{"formula": "fcc Cu (110) covered by cubic LaMg₂ (110)", "xc": "r2SCAN+rVV10", "work of separation [J/m^2]": 2.67, "shortest interfacial contact distance [Å]": 2.52, "ΔΦ (LaMg₂ relative to Cu) [eV]": -1.37}